Compound & Symmetry & System & Method & Remark & Result \\
\hline
LiAg3ZrSe4 & P-43m & - & GGA-PBEsol & - & ΔE$_{f}$ -0.67 eV per atom \\
Zr$_{4}$Zn$_{3}$AgIn$_{4}$ & Imm2, orthorhombic & - & PET-MAD-S 1.6 (machine-learned potential) & - & ΔE$_{f}$ -0.32 eV per atom \\
PtPdNi$_{2}$Si$_{2}$ & P4mm, tetragonal & -0.8% strain applied along the [001] axis & GGA-PBEsol & - & ρ × λ parallel to the c axis 34.08 10⁻¹⁶ Ω m²; energy difference ΔE with respect to the unstrained lattice 0.649 meV/atom; uniaxial tensile stress (negative in compression) -2.167 GPa \\
Ba$_{4}$H$_{4}$ICl$_{3}$ & I4mm, tetragonal & - & GGA-PBEsol & without LO-TO splitting & highest-frequency Γ mode without LO–TO splitting 869 cm⁻¹ \\
TlLiCu2Br4 & I222 & - & PET-OMAD-S (machine-learned potential) & without LO-TO splitting & highest-frequency Γ mode without LO–TO splitting 304 cm⁻¹ \\
ordered Cd$_{0.25}$Zn$_{0.75}$Se & R3m, rhombohedral & biaxially strained by +2.4% in the (11$\bar{2}$0) plane, cell otherwise fixed & r²SCAN & - & lowest q = 0 optical phonon frequency ν$_{opt}$ (minus sign if imaginary) 36.21 cm⁻¹ \\
delta′-Ti2N & I41/amd & - & SevenNet-0 (machine-learned potential) & without LO-TO splitting & highest-frequency Γ mode without LO–TO splitting 519 cm⁻¹ \\
Y$_{3}$ScC$_{2}$Te$_{2}$ & P3m1, trigonal & - & PET-OMat-S (machine-learned potential) & without LO-TO splitting & highest-frequency Γ mode without LO–TO splitting 457 cm⁻¹ \\